Simulation summary

Li$_{2}$CoInO$_{4}$ in C2/m, monoclinic, pair: In Li | a learned potential | lowest energy to swap two atoms with a machine-learned force field (MLFF-optimized cells, not reoptimized by DFT) 0.81 eV | MLIP energy of the most stable alternative ordering relative to the crystal (smallest cells, or any cell if clearly below the crystal, relaxed with the MLIP but not DFT) 9 meV atom⁻¹
BiCdWO4(AsO4) in I-4, pair: Bi Cd | a learned potential | lowest energy to swap two atoms with a machine-learned force field (MLFF-optimized cells, not reoptimized by DFT) 0.18 eV | MLIP energy of the most stable alternative ordering relative to the crystal (smallest cells, or any cell if clearly below the crystal, relaxed with the MLIP but not DFT) -5 meV atom⁻¹
Rh2CuIn in Fm-3m, pair: Cu In | a learned potential | lowest energy to swap two atoms with a machine-learned force field (MLFF-optimized cells, not reoptimized by DFT) 0.35 eV | MLIP energy of the most stable alternative ordering relative to the crystal (smallest cells, or any cell if clearly below the crystal, relaxed with the MLIP but not DFT) 12 meV atom⁻¹
LaMn$_{2}$Ni$_{3}$ in P6/mmm, hexagonal, pair: Mn Ni | a learned potential | lowest energy to swap two atoms with a machine-learned force field (MLFF-optimized cells, not reoptimized by DFT) 0.50 eV | MLIP energy of the most stable alternative ordering relative to the crystal (smallest cells, or any cell if clearly below the crystal, relaxed with the MLIP but not DFT) -4 meV atom⁻¹
LaPt$_{4}$Cd in F-43m, cubic, pair: Cd La | a learned potential | lowest energy to swap two atoms with a machine-learned force field (MLFF-optimized cells, not reoptimized by DFT) 1.71 eV | MLIP energy of the most stable alternative ordering relative to the crystal (smallest cells, or any cell if clearly below the crystal, relaxed with the MLIP but not DFT) 78 meV atom⁻¹
Lu$_{6}$Co$_{6}$Ni$_{16}$Al in Fm-3m, cubic, pair: Co Ni | a learned potential | lowest energy to swap two atoms with a machine-learned force field (MLFF-optimized cells, not reoptimized by DFT) -0.13 eV | MLIP energy of the most stable alternative ordering relative to the crystal (smallest cells, or any cell if clearly below the crystal, relaxed with the MLIP but not DFT) -6 meV atom⁻¹
Tl$_{2}$SnTe$_{2}$ in Cm, monoclinic, pair: Sn Tl | a learned potential | lowest energy to swap two atoms with a machine-learned force field (MLFF-optimized cells, not reoptimized by DFT) 0.01 eV | MLIP energy of the most stable alternative ordering relative to the crystal (smallest cells, or any cell if clearly below the crystal, relaxed with the MLIP but not DFT) -2 meV atom⁻¹
MnV2O4 in I41/a, pair: Mn V | a learned potential | lowest energy to swap two atoms with a machine-learned force field (MLFF-optimized cells, not reoptimized by DFT) 0.98 eV | MLIP energy of the most stable alternative ordering relative to the crystal (smallest cells, or any cell if clearly below the crystal, relaxed with the MLIP but not DFT) 74 meV atom⁻¹
ScNiAs in P-62m, hexagonal, pair: As Ni | a learned potential | lowest energy to swap two atoms with a machine-learned force field (MLFF-optimized cells, not reoptimized by DFT) 2.74 eV | MLIP energy of the most stable alternative ordering relative to the crystal (smallest cells, or any cell if clearly below the crystal, relaxed with the MLIP but not DFT) 168 meV atom⁻¹